DFT results

With HSE06, we obtain for interstitial O near the interface of amorphous Al2O3 on bixbyite In2O3(001) (2.7 Å into the amorphous Al2O3 from interface 2, bonded to 1 Al + 1 In + 1 O at charge +2, bonded to 3 Al at charge -2) (remark: one site in one model; one charge is only metastable; the defect moves or rebonds away from this site; its depth differs with its charge; this method missed its lab check) an E(0/-1) − EV in bixbyite In2O3 of 2.86 eV, a transition level below conduction band of bixbyite In2O3 (0/-1) of -0.26 eV, a trap energy ET − EV for the 0/-1 transition, with respect to the a-Al2O3 valence band of 2.51 eV and a trap level (0/-1) below EC of a-Al2O3 of 2.93 eV.